SrCu3O4 (Cmmm); HSE06 hybrid DFT; formation energy per atom: -1.25 eV atom⁻¹